DFT results

Formula; System; Functional; Remark; Result
AlH(N(CH3)3)* decomposition to AlH* and N(CH3)3* over Ni(111); -; harmonic transition-state theory on rev-vdW-DF2; "this method missed its lab check on barriers; only an estimate, as no saddle converged; further bonds break past the saddle"; "log10(k1/s⁻¹), forward step, T = 200 °C 1.9; log10(k1/s⁻¹), forward step, T = 300 °C 4.0; log10(k1/s⁻¹), forward step, T = 400 °C 5.6; log10(k_rev/s⁻¹) at 300 °C, per site at unit coverages 5.5"
AlN(0001), with NH2 on three in four of the top Al atoms and NH3 on the rest, carrying the product of N-H* + MoCl5 → N-MoCl4* + HCl; reaction MoCl4* + H2 → MoHCl3* + HCl, 1.00 nm² cell; optB88-vdW//r²SCAN+rVV10; "not checked against measurements; the polar slab has an unscreened field; the precursor's own reaction is doubtful"; "activation energy Ea referenced to the adsorbed state 1.29 eV; apparent barrier (transition state vs. separated reactants) 1.27 eV; final-state energy with products adsorbed, relative to reactants at infinite separation 0.65 eV; ΔE, separated reactants → separated products 1.13 eV; product desorption energy 0.48 eV"
bare Si(100), with buckled dimers (p(2×2)); "surface Si atom (bonded to 2 Si, and to P of the adsorbate; 0.4 Å below the adsorbate-free surface's top heavy atom) beside reacted PCl3 (split into P (on Si) and 3 × Cl (on Si)), coverage 0.85 per nm²"; PBEsol ΔSCF on r²SCAN+rVV10 geometries; "its lab check passed, but had no case like this; other products may be lower"; "Si 2p3/2 XPS peak position on a binding-energy scale zeroed at the adsorbate-free surface's vacuum level and calibrated with one measured line 104.52 eV; Si 2p3/2 BE shift from the substrate signal 0.18 eV"
α-cristobalite SiO2(101) (4.9 single silanols per nm²) with adsorbed HF; molecularly adsorbed at 0.61 per nm²; r²SCAN+rVV10; -; "surface deformation energy 0.22 eV; ΔE_def of the adsorbate 0.07 eV; interaction energy of the deformed adsorbate and surface -1.01 eV; nonlocal dispersion contribution to the adsorption energy -0.06 eV; adsorption-induced change in zero-point energy 0.08 eV; highest harmonic wavenumber of the adsorbate 3019 cm⁻¹"